Computed values

Within r2SCAN, the (100) surface of ScZr3N (space group Pm-3m) (ending in ScZr over Zr2N) is found to have a vacuum work function of 3.26 eV.